Crystal; Symmetry; System; Theory; Remark; Surface energy referenced to the bulk and molecular H₂ [J/m2]
SnGe₂(001) surface; C2/m; H-terminated 8.2 Å slab; rMS-RPBEl; doubtful: it includes the strain energy of another functional's geometry; 0.316
ordered Sn₀.₅Ge₀.₅(001) surface; Pmma; H-terminated 6.2 Å slab; PET-OMat-S (machine-learned potential); -; 0.676
Si; C2/m; (010) surface, 7.7 Å film, hydrogen-capped; r2SCAN+rVV10; -; 0.231
SnGe3; Cmcm; (001) surface, 8.3 Å film, hydrogen-capped; HSE06; doubtful: it includes the strain energy of another functional's geometry; 0.310
ordered Si₀.₅Sn₀.₅(101̄0) surface; P3̄m1; H-terminated 7.3 Å slab; LDA; doubtful: it includes the strain energy of another functional's geometry; 0.175
Ge5Si; C2/m; (001) surface, 10.2 Å film, hydrogen-capped; r2SCAN; -; 0.532
ordered Sn₀.₅Ge₀.₂₅Si₀.₂₅(010) surface; P2₁/m; H-terminated 4.3 Å slab; PBEsol; -; 0.348
GeSi₅(001) surface; P2/c; H-terminated 12.3 Å slab; r2SCAN; doubtful: the cells may differ in a second way, such as a distortion that only some of them made, so their differences needn't come from the stated change; 0.327